Calculated properties

[harmonic transition-state theory on r²SCAN+rVV10//rev-vdW-DF2] the reaction cyclo[CH2CH2CHCHCH]* → CpH* + H* on N/Ti-terminated TiN(100) (remark: the same calculation in rev-vdW-DF2 missed its lab check on barriers): log10 of the forward rate constant in s⁻¹ (200 °C) = 0.8, log10 of the forward rate constant in s⁻¹ (300 °C) = 3.0, log10 of the forward rate constant in s⁻¹ (400 °C) = 4.6, log10 of the backward rate constant in s⁻¹ (300 °C, per site at unit coverages) = 9.2
[ωB97M-V//ωB97X-D3(BJ)] gas-phase dissociation WPhF5⁻ → WF5 + Ph⁻ (remark: not checked against measurements): dissociation energy at 0 K = 4.50 eV